Computed values

Calculations on Sn2Se3 (space group C2/m, no. 12) with LDA yield an average volume per atom of 24 A^3/atom.
With SevenNet-l3i5 (machine-learned potential), we obtain for Mn8CN (space group Fm-3m) a v_L (polycrystal) of 5.637 km s⁻¹, a transverse sound velocity v_t of the polycrystalline aggregate of 3.176 km s⁻¹ and a Debye temperature derived from elastic moduli of 473.9 K.